DFT results

MoTe$_2$ in Cmce; r2SCAN+rVV10; E$_{exfol}$ 19.9 meV/Å²; layer exfoliation energy (ΔE$_{exf}$) 72 meV per atom; interlayer binding energy for an energetically more favourable stacking 22.6 meV/Å²; monolayer ionization energy 5.08 eV
Cl$_3$Re in R-3m; r2SCAN+rVV10; E$_{exfol}$ 12.0 meV/Å²; layer exfoliation energy (ΔE$_{exf}$) 45 meV per atom; monolayer ionization energy 6.85 eV
Cu$_2$Sb$_2$Se$_5$ in C2/m; r2SCAN+rVV10; E$_{exfol}$ 21.6 meV/Å²; layer exfoliation energy (ΔE$_{exf}$) 61 meV per atom; interlayer binding energy for an energetically more favourable stacking 22.3 meV/Å²; N(E$_F$) of the monolayer 0.49 per eV per atom; work function of the layer 5.57 eV
F$_6$O$_2$SbV in P-1; r2SCAN+rVV10; E$_{exfol}$ 14.3 meV/Å²; layer exfoliation energy (ΔE$_{exf}$) 36 meV per atom; monolayer ionization energy 10.27 eV